First-principles data

[hybrid DFT (HSE06)] AgCdAlTe3 in Cm: calculated Eg = 1.3 eV
[evGW0@PBEsol] Cd6MgZnS8 in Pm: calculated Eg = 2.2 eV
[DFT-PBEsol] RhGa3 in P4_2/mnm, (100) face, 9.7 Å thick film: calculated Eg = 0.0 eV
[r2SCAN+rVV10] Ca6ZnAl in I4/mmm, (100) face, 13.2 Å thick film: calculated Eg = 0.0 eV